Computed values

Cs2Hg3I8 (P1), Tl substituting for Cs, 1 in 4 by N12 (remark: doubtful: it includes the strain energy of another functional's geometry) => substitution energy 1.94 eV
Ga2AgNaSe4 (I-4, no. 82) by HSE06 hybrid DFT => formation energy from the elements -0.78 eV per atom
Bi2Pb2Se5 (P-3m1, no. 164), Sb_Pb, 1 in 8 by vdW-DF-cx => calculated widest DOS gap near the Fermi level EF 0.458 eV, calculated energy gap between occupied and unoccupied states 0.000 eV
Gd2ZnO4 (C2/m), Al substituting for Zn, 1 in 4 by PBEsol+SOC (remark: doubtful) => cell spin magnetic moment 54.63 Bohr magnetons, maximum atom-resolved spin moment 6.738 Bohr magnetons, magnitude of the largest atomic orbital magnetic moment 0.021 Bohr magnetons